First-principles data

| formula | case | functional | remark | saturation coverage (until sites run out or further molecules gain over 0.5 eV less than the first) [molecules per nm²] |
|---|---|---|---|---|
| bare TiN(100) slab | inhibitor layer of (dimethylamino)dimethyl(3,3,3-trifluoropropyl)silane (bound by SiMe2(C2H4CF3)(NMe2) → SiC7H15NF3* + ½ H2), 1.78 nm² supercell | RPBE//r2SCAN+rVV10 | r2SCAN+rVV10 missed its lab check on layers' densities and losses; this layer may not form | 1.7 |